First-principles data

[rev-vdW-DF2] decomposition of adsorbed MoOBr to adsorbed MoBr and adsorbed O on silicon-terminated Mo3Si(110) with 17.7 preadsorbed silicon atoms per square nanometer, surface cell area 1.35 nm² (remark: the saddle has no imaginary mode on a rigid slab; the search may have missed a lower arrangement of the layer): Mo-O distance in the transition state (breaking bond) = 2.37 Å, net Bader charge on the adsorbate in the transition state = -1.25 e, zero-point correction to the forward barrier = -0.02 eV